DFT-PBE predicts that HfS<sub>2</sub> in Pca2<sub>1</sub> has a CBM effective mass of 0.80 m_e.
GLLB-SC predicts that MoSeTe in P6<sub>3</sub>mc has a CBM effective mass of 0.53 m_e.
AM05 gives Li<sub>4</sub>O<sub>6</sub>PbZr in C2 a CBM effective mass of 0.68 m_e.
DFT (LDA) predicts that a free-standing 2D crystal of Sb<sub>2</sub>SeTe<sub>2</sub> in R3m (1 layer thick) has a CBM effective mass of 0.10 m_e.
DFT-PBE gives Al<sub>12</sub>As<sub>9</sub>P<sub>2</sub>Sb in Pm (remark: doubtful) a CBM effective mass of 0.32 m_e.
DFT-PBEsol predicts that Al<sub>5</sub>As<sub>2</sub>InP<sub>4</sub> in P1 (remark: doubtful) has a CBM effective mass of 0.32 m_e.
DFT-PBEsol predicts that In2Ga2AlP5 in Cm (remark: doubtful) has a CBM effective mass of 0.11 m_e.
rev-vdW-DF2 predicts that ordered Hf<sub>0.5</sub>Zr<sub>0.5</sub>O<sub>2</sub> in C2/m has a CBM effective mass of 1.08 m_e.
DFT-PBEsol gives ordered Ge<sub>2</sub>Sn<sub>0.5</sub>Si<sub>0.5</sub>N<sub>4</sub> in Pm a CBM effective mass of 0.26 m_e.
r²SCAN+D3(BJ) gives BiSb<sub>3</sub>Se<sub>3</sub>Te<sub>3</sub> in Cm (remark: doubtful: the gap is so narrow that the bands may be inverted) a CBM effective mass of 0.15 m_e.
r²SCAN+D4 gives a free-standing 2D crystal of ordered In<sub>0.75</sub>Ga<sub>0.25</sub>Se<sub>0.75</sub>S<sub>0.25</sub> in Cm (layer count 2) a CBM effective mass of 0.20 m_e.
LAK gives MgO<sub>4</sub>Sn<sub>3</sub> in Amm2 a CBM effective mass of 0.32 m_e.